PdAgO2 (Pmmm); DFT-LDA; atomic volume 12.9 Å³/atom
ScGaAlN3 (I4mm), -1.6% uniaxial strain along [001]; DFT (PBEsol); atomic volume 9.7 Å³/atom